Simulation summary

Sn3SiS8 (space group C2/m)
functional: PBE+D3(BJ)
remark: doubtful
orientationally averaged effective hole mass (harmonic average): 0.963 m₀

SiS2 (space group P42/nmc)
functional: RPBE+D3
orientationally averaged effective hole mass (harmonic average): 1.004 m₀

SnO (space group Pmn21), sheet, 1 layer
functional: LDA
orientationally averaged effective hole mass (harmonic average): 0.960 m₀

BaSrZnTeO6 (space group F-43m)
functional: revTPSS
orientationally averaged effective hole mass (harmonic average): 1.085 m₀

BaSeS (space group Cc)
functional: PBE
remark: doubtful
orientationally averaged effective hole mass (harmonic average): 1.450 m₀

AgSbS3 (space group C2/m)
functional: r²SCAN
remark: doubtful
orientationally averaged effective hole mass (harmonic average): 2.382 m₀

ScInAlN3 (space group Cc)
functional: PBEsol
remark: doubtful
orientationally averaged effective hole mass (harmonic average): 1.619 m₀

WMoO6 (space group Pmc21)
functional: PBE
orientationally averaged effective hole mass (harmonic average): 1.724 m₀

Ba6HfTiO10 (space group I-42m)
functional: PBE
remark: doubtful
orientationally averaged effective hole mass (harmonic average): 1.261 m₀

YSc2In2N5 (space group Immm)
functional: PBE
orientationally averaged effective hole mass (harmonic average): 0.429 m₀

ScInN2 (space group Cm)
functional: PBEsol
orientationally averaged effective hole mass (harmonic average): 0.707 m₀

Mg3Cd3Zn6Se11S (space group P31m)
functional: PBE
orientationally averaged effective hole mass (harmonic average): 0.358 m₀

InGaAlP3 (space group Imm2)
functional: PBEsol
orientationally averaged effective hole mass (harmonic average): 0.218 m₀

alpha-SnSe, isolated sheet, 2L
functional: rev-vdW-DF2
orientationally averaged effective hole mass (harmonic average): 0.190 m₀

GeSiO4 (space group C2)
functional: PW91
orientationally averaged effective hole mass (harmonic average): 3.040 m₀

WMoTe4 (space group C2/m)
functional: LDA
remark: doubtful
orientationally averaged effective hole mass (harmonic average): 1.379 m₀

HfZrS4 (space group C2/m), isolated sheet, 1L nanosheet
functional: PBE+D3(BJ)
orientationally averaged effective hole mass (harmonic average): 0.255 m₀

r-BN, isolated sheet, 3L
functional: rev-vdW-DF2
orientationally averaged effective hole mass (harmonic average): 1.078 m₀

orthorhombic SiP2 (space group Pbam), isolated sheet, 1L nanosheet
functional: r2SCAN+D3(BJ)
orientationally averaged effective hole mass (harmonic average): 1.765 m₀

Cs2Al2S3O (space group R-3m)
functional: PBE
remark: doubtful
orientationally averaged effective hole mass (harmonic average): 0.903 m₀

CdSiO3 (space group R32)
functional: PBE
remark: doubtful
orientationally averaged effective hole mass (harmonic average): 1.329 m₀

GeSb2Se2Te2 (space group R3m)
functional: LDA
remark: doubtful: the gap is so narrow that the bands may be inverted
orientationally averaged effective hole mass (harmonic average): 0.873 m₀

rhombohedral WS2, isolated sheet, 3L
functional: PBE+D3(BJ)
orientationally averaged effective hole mass (harmonic average): 0.694 m₀

MgZnSi2O6 (space group I222)
functional: PBEsol
orientationally averaged effective hole mass (harmonic average): 2.573 m₀
energy relative to the composition-weighted average of ZnSiO3 and MgSiO3 in their Ibam forms: -3.662 meV/atom